Compound, Case, Functional, Remark, "Hirshfeld atomic spin moment, Nb [μ_B]", Total magnetization [μ_B]
"Nb/1T-TiS₂ monolayer with one upper-face S monovacancy (one Nb atom, no substrate)", at the lowest-energy site, r²SCAN+rVV10, the spin state depends on the k-mesh; a lower state that displaces an atom of the sheet isn't counted; a site away from the opening is lower, 0.22, 3